Simulation summary

At the DFT (PBE) level, Zn substituting for Li in LiAgF2 (I-42d) (1 in 8) shows a substitutional energy of 2.3 eV. At the DFT (PBEsol) level, substitutional Zn on the Al site (site 4 of 5) in ordered W0.5Mo0.5Al5 (P312) (1 out of 40) shows a substitutional energy of 0.4 eV. At the RPBE level, substitutional Hf on the Ti site in titanium arsenide (TiAs) (P63/mmc) (1 out of 16) (remark: doubtful: it includes the strain energy of another functional's geometry) shows a substitutional energy of -0.1 eV. According to r²SCAN+D3(BJ), substitutional Ga on the Ge site in ordered Ge0.5Si0.5C (P-6m2) (1 out of 9) (remark: doubtful) has a substitutional energy of 1.2 eV. According to optB88-vdW, Zn substituting for Si (next to 4 Co) in Co2NiSi6 (P-3m1) (1 in 24) (remark: doubtful: it includes the strain energy of another functional's geometry) has a substitutional energy of 0.8 eV. According to DFT (PBEsol), substitutional Ag on the Ru site in Pt1 Ru1 (P4/mmm) (-1.6% biaxial strain in the (001) plane, 1/16 doping) has a substitutional energy of 0.3 eV. According to DFT (PBEsol), substitutional Rb on the Cs site in Ag1 Cs1 F3 (I4/mcm) (1 out of 6) has a substitutional energy of 0.1 eV. At the DFT (r2SCAN) level, substitutional Lu on the Y site in Bi1 O4 Y1 (I41/amd) (1 out of 4) shows a substitutional energy of 0.3 eV. At the DFT (r2SCAN) level, Si substituting for Al (site 1 of 2) in TiNbRu4Al2 (P4/mmm) (1 in 8) shows a substitutional energy of -0.4 eV. According to PET-OMAD-S (machine-learned potential), substitutional Cu on the Cd site in ordered Zn0.75Cd0.25Se (P-43m) (1 out of 4) has a substitutional energy of 1.1 eV. At the DFT (PBEsol) level, Al substituting for Si in SiCO4 (C2221) (1 in 4) shows a substitutional energy of 1.8 eV. According to DFT (PBEsol), substitutional Ti on the Nb site in Cu1 Nb1 O3 (R-3c) (1 out of 8) has a substitutional energy of -0.3 eV. At the DFT (LDA) level, substitutional Bi on the Se site in Hg3 Se1 Te2 (P3m1) (1 out of 4) shows a substitutional energy of 1.1 eV. At the DFT (PBE) level, substitutional Ti on the Zr site in zirconium trichloride (ZrCl3) (P63/mcm) (1 out of 6) (remark: doubtful: it includes the strain energy of another functional's geometry) shows a substitutional energy of 0.4 eV. At the SevenNet-l3i5 (machine-learned potential) level, Te substituting for S in chalcopyrite CuInS2 (I-42d) (1 in 16) shows a substitutional energy of 0.7 eV. At the revPBE level, substitutional Au on the Ni site in half-Heusler NiZnSb (1 out of 8) (remark: doubtful: it includes the strain energy of another functional's geometry) shows a substitutional energy of 0.4 eV. At the DFT (r2SCAN) level, substitutional La on the Ba site in Ba1 Ge1 O6 Sr1 Zr1 (F-43m) (1 out of 4) shows a substitutional energy of 0.9 eV. At the MACE-MPA-0+D3(BJ) (machine-learned potential) level, substitutional Ga on the Mg site in B4 magnesia (1 out of 18) shows a substitutional energy of 2.4 eV. At the DFT (r2SCAN) level, substitutional Al on the In site in ordered Sc0.75In0.25N (C2/m) (1 out of 6) shows a substitutional energy of -2.3 eV. At the PBE+D3(BJ) level, substitutional Sn on the Sb site (site 3 of 5) in Bi1 Sb5 Te6 (P3m1) (1 out of 15) (remark: doubtful) shows a substitutional energy of -0.2 eV. At the WC level, substitutional I on the Te site (site 6 of 6) in Mg1 Te6 Zn5 (P1) (1 out of 12) (remark: doubtful: it includes the strain energy of another functional's geometry) shows a substitutional energy of 0.9 eV. At the SCAN level, substitutional P on the S site (next to 1 Cd and 3 Mg) in ordered Mg0.5Cd0.5S (P3m1) (1 out of 18) (remark: doubtful: it includes the strain energy of another functional's geometry) shows a substitutional energy of 3.4 eV. According to DFT (r2SCAN), substitutional Se on the S site (next to 2 Hg and 2 Mn) in Hg2 Mn1 S3 (I-4m2) (1 out of 12) (remark: doubtful: it includes the strain energy of another functional's geometry) has a substitutional energy of 0.2 eV. At the PET-OMat-S (machine-learned potential) level, substitutional Sb on the Pb site in Cs2 O3 Pb1 (Cmc21) (1 out of 6) shows a substitutional energy of -2.3 eV.